First-principles data

orthorhombic Cd3MgAs8 in C222, No. 21 was studied in optB88-vdW, where its calculated E_gap equals 0.63 eV.
hexagonal Te2Se in P63mc, No. 186 was studied in evGW0@PBEsol, where its calculated E_gap equals 0.71 eV.
tetragonal AlScN2 in P-4m2, No. 115 was studied in B3LYP, where its calculated E_gap equals 3.92 eV.
Within HSE06, monoclinic Sn4SSeTe2 in Pm, No. 6 (with the lattice vectors of Ge4SSeTe2) is found to have a calculated E_gap of 0.00 eV.
Within rSCAN, Sr2Ca in I4/mmm is found to have a calculated E_gap of 0.00 eV.
HfNbO4 in I-4m2 (at 12 GPa) was studied in PBEsol+DMFT, where its calculated E_gap equals 0.00 eV.
AlB2As3 in I-4m2 (at 2.5 GPa) was studied in Hartree-Fock, where its calculated E_gap equals 6.92 eV.
anatase-type ZrO2 (biaxial ε∥ = +1.2%, (110) plane) was studied in CAM-B3LYP, where its calculated E_gap equals 8.81 eV. When ZrO2 (phase not stated) is measured, the band gap is 5.8 eV (gate oxide).
Within M11-L, B2PSb in R3m (+2% uniaxial strain along [11-20]) is found to have a calculated E_gap of 0.38 eV.
monoclinic AuPdSrSiGe in C2, No. 5 was studied in PBEsol, where its calculated E_gap equals 0.00 eV.
hexagonal Zn4V3 in P6/mmm, No. 191 was studied in HSE06, where its calculated E_gap equals 0.00 eV.
rhombohedral SnNa2TeO6 in R3, No. 146 was studied in r2SCAN+D3(BJ)-ATM, where its calculated E_gap equals 3.41 eV.
Within r2SCAN, orthorhombic Ru5Ti in Amm2, No. 38 is found to have a calculated E_gap of 0.00 eV.
Within HSE06, hexagonal SnNb4C2P in P-6m2, No. 187 is found to have a calculated E_gap of 0.00 eV.
monoclinic Sb2TlO4F in C2/m, No. 12 was studied in mTASK, where its calculated E_gap equals 1.57 eV.
cubic Zn2AgSc in Fm-3m, No. 225 was studied in HSE06, where its calculated E_gap equals 0.00 eV.
tetragonal Al2Se2Te in I41md, No. 109 was studied in DD-r2SCANH, where its calculated E_gap equals 3.82 eV.
trigonal RuHfI6 in P-31m, No. 162 was studied in LDA, where its calculated E_gap equals 0.93 eV.
tetragonal TlMgRbF4 in I4mm, No. 107 was studied in PBE0+SOC, where its calculated E_gap equals 5.79 eV.
tetragonal SnZnP2 in P-4m2, No. 115 (under 4 GPa pressure) was studied in PBEsol, where its calculated E_gap equals 0.61 eV. When SnZnP2 (I-42d) at ambient pressure is measured, the band gap is 1.66 eV.
orthorhombic CdCu2SiS2Se2 in Fmm2, No. 42 (under 1 GPa pressure) was studied in GW (G0W0 from r2SCAN), where its calculated E_gap equals 1.49 eV.
tetragonal Ni2HfSi2 in I4/mmm, No. 139 (under 15 GPa pressure) was studied in HSEsol, where its calculated E_gap equals 0.00 eV.
Within TASK, rhombohedral AlInMgO4 in R3m, No. 160 (uniaxial [0001] strain of +1%) is found to have a calculated E_gap of 4.39 eV.
tetragonal YBa3 in P4/mmm, No. 123 was studied in PBEsol, where its calculated E_gap equals 0.00 eV.